{"compound": "triclinic SrGeO3 (strontium metagermanate)", "space_group": "P-1", "system": "Er_Sr defect, 2i site at (0.42, 0.85, 0.34), under the growth conditions most favorable for the defect", "method": "r²SCAN with HSE06 band edges", "formation energy with the Fermi level at midgap [eV]": -0.32}
{"compound": "wurtzite magnesium telluride", "system": "H_i defect, in the growth environment that most promotes this defect", "method": "r²SCAN+rVV10 with HSE06 band edges", "formation energy with the Fermi level at midgap [eV]": 1.88}